Calculated properties

Calculations on a surface O atom (bonded to 2 Si, and to Hf of the adsorbate; 1.3 Å below the adsorbate-free surface's top heavy atom) beside intact adsorbed HfCl4 on α-cristobalite SiO2(101) with 4.9 single silanols per nm² (coverage 0.61 per nm²) with r2SCAN+rVV10 yield a minimum O–Si bond length of 1.64 Å, a longest O–Si bond length of 1.66 Å and an O(surface)-Hf(adsorbate) bond distance of 2.49 Å.